Computed values

N_O with added H near the a-HfO2/a-InGaZn4O7 interface, depth in a-InGaZn4O7 = 6.7 Å, relative to interface 1; HISS (remark: one site in one model; a metastable level in HSE06; the glass itself may hold the carrier; the passivant doesn't stay bonded at the defect; includes a wider rearrangement of the stack; an unsure charge correction; its depth differs with its charge; the same calculation in HSE06 missed its lab check); Fermi level above the amorphous InGaZn4O7 VBM at which charge states +6 and +5 have equal formation energy: 2.64 eV
tin substituting for zinc near the interface of amorphous Al2O3 on amorphous InGaZn4O7, 1.4 Å from interface 2 in a-InGaZn4O7, coordinated by 4 O; r²SCAN (remark: one site in one model; a metastable level in HSE06; the glass itself may hold the carrier; the same calculation in HSE06 missed its lab check); Fermi level above the amorphous InGaZn4O7 VBM at which charge states +1 and 0 have equal formation energy: 0.90 eV